Calculated properties

Q: What does HSE06 hybrid DFT give for an As_Te center in a sheet of ordered AlTe0.5Se0.5 (1/9 substitution) (remark: doubtful)?
A: The electron affinity is 4.75 eV.

Q: What does HSE06 hybrid DFT give for a (100)-oriented tetragonal ordered AlP0.4As0.6 surface [I-4m2] (thickness t = 4.0 Å)?
A: The theoretical band gap is 2.83 eV.

Q: What does rev-vdW-DF2 give for a Sn_In center (next to 1 In and 3 Se) in hexagonal ordered InTe0.5Se0.5 [P6_3mc] (1/16 substitution) (remark: doubtful: the moment doesn't fit the electron count, so bands are partly filled on this k-mesh)?
A: The net spin moment of the cell is 0.556 μB and the largest spin moment on one atom is 0.079 μB.

Task: estimate the SevenNet-l3i5 (machine-learned potential) result for tetragonal ordered Sn0.5Ge0.5O2 [I4_1md].
Answer: energy of formation -1.58 eV per atom

Task: estimate the PBE+D3(BJ) result for tetragonal F2 H2 K2 Mg1 [I4/mmm].
Answer: mean electron mass 0.67 electron masses

Task: estimate the r2SCAN meta-GGA result for a V_Mg^0 center in CsCl-type MgLu (32-atom supercell, Mg-rich conditions).
Answer: defect formation energy 1.73 eV

Q: What does GGA-PBEsol give for a Ge_Si center in tetragonal Mn2 Si2 Sm1 [I4/mmm] (1/10 substitution)?
A: The net spin moment of the cell is 44.98 μB and the largest spin moment on one atom is 5.374 μB.

Task: estimate the PET-OMat-S (machine-learned potential) result for a Sn_Si^0 center (site 4 of 4) in rhombohedral ordered Si0.5Ge0.125Sn0.375 [R3m] (supercell size: 32 atoms, reference: pure elements).
Answer: defect formation energy 0.20 eV

Q: What does GGA-PBEsol give for sulvanite-type Cu3TaS4?
A: The volume is 20.0 Å³ per atom.

Task: estimate the SevenNet-l3i5 (machine-learned potential) result for a C_N center (site 1 of 6) in trigonal Al1 In5 N6 [P3m1] (1/18 substitution).
Answer: substitution energy 2.28 eV

Q: What does SevenNet-0 (machine-learned potential) give for a (111)-oriented L12 La3In surface [Pm-3m] (thickness t = 11.7 Å)?
A: The surface energy is 0.49 J/m².

Task: estimate the GGA-PBEsol result for Zr2AlC MAX phase.
Answer: density of states within about 0.4 eV of the Fermi level 0.405 states/eV per atom